{"compound": "hexagonal La2O3", "space_group": "P-3m1", "system": "Ge on La's site next to interstitial O, charge 0, spin 1/2, about C1 symmetry, nucleus: La with 7 O at 2.36 to 2.72 Å, 2.63 Å from the atom with the most spin", "method": "HSE06", "remark": "this charge is never the stable one; the isotropic part lacks core polarization", "eigenvalue of the ¹³⁹La hyperfine interaction tensor with the smallest absolute value [MHz]": -9.04, "middle eigenvalue of the ¹³⁹La hyperfine interaction tensor (ordered by absolute value) [MHz]": -11.0, "principal ¹³⁹La hyperfine coupling of largest magnitude [MHz]": -13.3}